Calculated properties

1. bismuth orthoborate (BiBO3) (No. 9): HSE06 with spin-orbit coupling fraction of the CBM spin texture along a single axis (HSE06) 88 %, conduction-band-edge spin splitting calculated with HSE06 174 meV, HSE06 band gap including spin-orbit coupling 3.88 eV, valence-band-edge spin splitting calculated with HSE06 117 meV, HSE06 k-linear spin-splitting coefficient at the CBM 0.84 eV Å, overall proportion of CBM spin polarization along one axis from HSE06 88 %
2. BiZn(OH)Te2·3H2O (No. 8): HSE06 with spin-orbit coupling fraction of the CBM spin texture along a single axis (HSE06) 57 %, conduction-band-edge spin splitting calculated with HSE06 76 meV, HSE06 band gap including spin-orbit coupling 0.71 eV, valence-band-edge spin splitting calculated with HSE06 192 meV, HSE06 k-linear spin-splitting coefficient at the CBM 1.33 eV Å, overall proportion of CBM spin polarization along one axis from HSE06 57 %